Formula	Case	Theory	Remark	Result
Ti(CH3)Cl3 adsorbed on Al-terminated Al3Ti(110) precovered with 7.1 CH3 per nm²	1.4 nm² cell	rev-vdW-DF2	this method missed its lab check on clean surfaces; an adsorbed state may be short-lived; the layer has a lower arrangement that the search missed; the search may have missed a lower arrangement of the layer; the layer is metastable	adsorption energy E$_{ads}$ (negative = bound) -0.36 eV
Al(CH3CH(CH2)CH3)2Cl adsorbed on Al/Cu-terminated η2-CuAl(001) (axes b < c < a)	-	r2SCAN+rVV10//rev-vdW-DF2	the same calculation in rev-vdW-DF2 missed its lab check	adsorption energy E$_{ads}$ (negative = bound) -2.08 eV; E$_{f}$ (vs. Al(s), CH$_{4}$(g), HCl(g), H$_{2}$(g)) 2.54 eV